First-principles data

[LDA] C12H16CdN2S8 (C2/m), +0.8% biaxial strain in the (010) plane: calculated band gap = 1.28 eV
[GW (G0W0@r2SCAN)] B-Ta2O5 (C2/c), +1.5% biaxial strain in the (001) plane, other dimensions held: calculated band gap = 4.51 eV; vs lab value: unstrained Ta2O5 (phase not stated): band gap 4.0 eV (approximate)
[HSE06] CrRbS₂O₈ (P-3): calculated band gap = 5.01 eV
[LDA] alpha-bismuth(III) telluride: calculated band gap = 0.31 eV; vs lab value: band gap 0.13 eV (298 K)
[HSE06] V₄Ti₃Nb₂ (P-3m1), under biaxial strain of +2% in the (0001) plane: calculated band gap = 0.00 eV
[HSE06] CoAu3Cu (C2/c) (remark: not the ground state): calculated band gap = 0.00 eV
[HSE06] MgZnTe2 (Pm): calculated band gap = 2.51 eV
[PBEsol] ilmenite-type zinc metatitanate (R-3): calculated band gap = 3.03 eV; vs lab value: band gap 3.06 eV
[r2SCAN-L] Ti₃Ta₅ (Im-3m): calculated band gap = 0.00 eV
[r2SCAN+rVV10] VW₂Se₄Te₂ (P3m1): calculated band gap = 0.00 eV
[r2SCAN] PtVS₄ (P2/m), with the lattice vectors of NbPtS₄: calculated band gap = 0.00 eV
[r2SCAN] Ga₂PbSe₂Te₂ (Cccm): calculated band gap = 1.46 eV